Compound & Symmetry & System & Method & Enthalpy of formation [eV per atom] & lab value \\
\hline
Li2Cu(CN)3 & Cm & - & r²SCAN & -0.13 & - \\
Na3SnNb2N5 & R3m & - & r²SCAN & -0.74 & - \\
Co8O(PO4)4Cl3 & P1 & - & HSE & -1.89 & - \\
Fe3NiSi4 & R3 & no spin & r²SCAN & -0.29 & - \\
TaRhSn & P63/mmc & - & r²SCAN & -0.29 & - \\
alpha-molybdenum diboride & P6/mmm & - & GGA-PBE & -0.29 & formation enthalpy -96.3 kJ/mol (hexagonal, 298 K) \\
EuZn2Si2 & I4/mmm & - & r²SCAN & -0.42 & - \\
BaGe6 & Im-3m & - & r²SCAN & -0.12 & - \\